Simulation summary

## BaPtPH (P213)
r2SCAN meta-GGA results
calculated band gap: 0.89 eV

## RbOH (Cmc2_1, #36)
HSE06 hybrid DFT results
calculated band gap: 5.46 eV